First-principles data

We ran r2SCAN+rVV10 on CaGa2Br8 (C2/m, monoclinic) and found that its effective mass of electrons is 0.53 m0.
When Fr2MgTe2 (Ibam, orthorhombic) is calculated with r2SCAN+rVV10, the effective mass of electrons is 0.23 m0.
We ran r²SCAN on beta-triboron silicide and found that its effective mass of electrons is 0.61 m0.
We ran r²SCAN on Ag7Hf6F31 (R-3) and found that its effective mass of electrons is 0.65 m0.